Computed values

Task: estimate the r2SCAN and HSE06 result for Ca$_6$RuN$_5$ (space group Cmcm).
Answer: static dielectric constant 15.0

Task: estimate the DFT-r2SCAN result for PbSeO3 (space group P21/m).
Answer: static dielectric constant 30.1

Q: What does r2SCAN+U and HSE06 give for Mn2ZrF8 (space group I-4)?
A: The static dielectric constant is 12.4.

Q: What does DFT-r2SCAN give for Mg$_2$CdO$_3$ (space group Cc)?
A: The static dielectric constant is 6.9.

Task: estimate the r2SCAN and r2SCAN+rVV10 result for Sr6N2Te3 (space group R-3c).
Answer: static dielectric constant 13.8

Task: estimate the DFT-r2SCAN result for AgCd2GaS4 (space group I-42m).
Answer: static dielectric constant 9.1

Task: estimate the r2SCAN+U and PBEsol+U result for Cr$_3$(PO$_4$)$_2$ (space group P2$_1$/c).
Answer: static dielectric constant 7.5

Task: estimate the DFT-r2SCAN result for MgZr$_4$O$_9$ (space group C2/m).
Answer: static dielectric constant 17.8

Q: What does r2SCAN and r2SCAN+rVV10 give for In$_2$S$_3$ (space group Cc)?
A: The static dielectric constant is 10.0.
As measured, In2S3 (I41/amd) has a static permittivity of 13.5.

Task: estimate the r2SCAN and r2SCAN+rVV10 result for WSeS (space group P$\bar{6}$m2).
Answer: static dielectric constant 11.4

Task: estimate the r2SCAN and r2SCAN+rVV10 result for CsH (space group Cmcm).
Answer: static dielectric constant 9.3

Q: What does r2SCAN+U and HSE06 give for Tb2Co(SO4)2(TeO3)2 (space group P-1)?
A: The static dielectric constant is 8.4.